Calculated properties

Task: estimate the Boltzmann equation in r2SCAN result for tetragonal thallium gallium telluride (TlGaTe2) [No. 140].
Answer: mean width of the phonons, as a share of their frequency, in r2SCAN at 300 K 17.3 %